Simulation summary

formula  space group  system  measured  theory  result
Y4BaSi5O17  #11  -  -  derived from first-order quasi-harmonic phonons in HSE06 (with r²SCAN's k-mesh correction)  HSE06 mismatch in average coefficient of linear thermal expansion over 300–1000 K against a target of 5 × 10⁻⁶/K 0.8 ×10⁻⁶ K⁻¹
Zn7Hg5S12  #5  -  -  r²SCANh  calculated band gap 1.82 eV
TiMgN2  #122  -  -  QSGW with the vertex  quasiparticle band gap from QSGW including vertex corrections 3.79 eV; minimum vertical gap Eg,dir at the vertex-corrected QSGW level 4.25 eV
MnNi2SeS2  #194  -  -  r2SCAN  maximum atomic magnetic moment μ_max 4.22 μ_B; magnetization 0.00 T; energetic preference for ferromagnetism over the lowest-lying alternative ordering -46 meV per magnetic atom
B2P2O7F2  #5  -  -  HSE06  calculated band gap 9.38 eV
AlBe3CuO5  #186  -  -  r2SCAN  crystal density 4.10 g/cm^3; energy relative to competing phases 5 meV per atom; atomization energy per atom 6.01 eV per atom
InNb6Zr  #166  -  -  r²SCAN+rVV10  E_f 0.01 eV per atom
(001)-oriented VB4 surface  #71  -  -  r2SCAN  surface energy 2.74 J/m2
Ga2CaP2  #194  -  density 3.853 g/cm³ (hexagonal, single crystal, 200 K, X-ray density)  HSE06  calculated Eg (direct) 1.55 eV; calculated band gap with SOC 0.80 eV; crystal density 3.80 g/cm^3; energy relative to competing phases -32 meV per atom
(110)-oriented AlGaCa2O5 surface  #46  -  -  r2SCAN  surface energy 1.48 J/m2
BeInAsTe  R3m  temperature: 300, mass of: Be, mass: 65.4  -  Boltzmann equation in r²SCAN+rVV10, with Be's mass set to 65.4  average lattice thermal conductivity at 300 K (BTE, r2SCAN) with the atomic mass of one element changed 11.47 W/(m K); largest eigenvalue of κ_lat (r2SCAN, phonon BTE, T = 300 K, one element's mass altered) 12.00 W/(m K); lattice thermal conductivity along the least conductive direction at 300 K (BTE, r2SCAN, one element's atomic mass modified) 10.40 W/(m K); κ_lat anisotropy ratio (max/min) at 300 K from the r2SCAN phonon BTE with mass substitution on a single element 1.15; isotopically pure average lattice thermal conductivity at 300 K (r2SCAN, BTE, one element's mass changed) 11.59 W/(m K); mean phonon Γ/ω at 300 K (r2SCAN BTE, atomic mass of one species altered) 1.05 %
Au2SbAsTe2  #14  -  -  HSE06  calculated Eg (direct) 0.77 eV
Ti3MnPb4O12  #107  -  -  r2SCAN  G 56 GPa; tensile modulus 139 GPa
Th3Y5B20  #1  -  -  r²SCAN, quasi-harmonic to first order  r2SCAN-calculated average linear thermal expansivity at T = 300 K 5.8 ×10⁻⁶ K⁻¹; mean linear CTE (300–1000 K, r2SCAN) 7.6 ×10⁻⁶ K⁻¹; average Grüneisen parameter at 300 K (r2SCAN) 1.10; isochoric temperature derivative of pressure at 300 K from r2SCAN 2.33 MPa/K
potassium tetratitanate  #12  -  -  r²SCAN+U  G 38 GPa; tensile modulus 97 GPa
ZnAs2  P41212  -  ZnAs2 (P21/c): band gap 0.92 eV  HSE06  calculated band gap 1.73 eV
ordered NbSe0.2S0.8  #187  spin-orbit: if heavy  -  r2SCAN  ρ(300 K) for 8 nm × 8 nm wire (r2SCAN, SOC-corrected where applicable) 29.4 μΩ·cm
PtFeSb6  #201  -  -  r2SCAN  magnetic moment 0.00 μB/atom
Cu4Pd4Ba5  #166  -  -  r²SCAN+rVV10  exfoliation energy 34.5 meV/Å²; exfoliation energy without dispersion correction 25.6 meV/Å²
In2HgS3I2  #5  -  -  r²SCAN+rVV10  magnetic moment 0.00 μB/atom
ZnGa4Sb4Te  P1  start: r²SCAN, carriers: electrons  -  G₀W₀@r²SCAN, with spin-orbit coupling where it matters, averaged at 300 K, over all directions  mean G₀W₀ electron effective mass 0.06 m_0
GaBe2LiO4  #121  -  -  HSE06  calculated Eg (direct) 6.16 eV
TaNi2Ho3O9  #14  -  -  r²SCAN+U  E_f -3.13 eV per atom
CuAu-ordered In0.5Ga0.5P  -  temperature: 300  -  r2SCAN  c-axis κ_lat at 300 K from first-principles Boltzmann transport (r²SCAN) 52.85 W/(m K)